Simulation summary

[HSE06] tetragonal GeO2, Tc dopant on a Ge site, minimum-energy configuration at every charge state (remark: the supercell may bias an open shell's anisotropy; not checked against measurements): algebraically smallest eigenvalue of Pij, the elastic dipole tensor, in the 0 charge state (positive if the crystal expands) = 6.4 eV, middle principal value of the elastic dipole tensor Pij at q = 0 (positive = expands the crystal) = 9.0 eV, P1 in the 0 charge state (elastic dipole principal values ordered P1 ≥ P2 ≥ P3, positive for dilatation of the crystal) = 13.5 eV
[r2SCAN] ordered Ga0.125Al0.875N in Cm, Ce dopant on a Ga site, chemically ordered alloy: Bader charge of the Ce atom in charge state +1 = 2.04 e, Bader charge of the Ce atom in charge state 0 = 1.76 e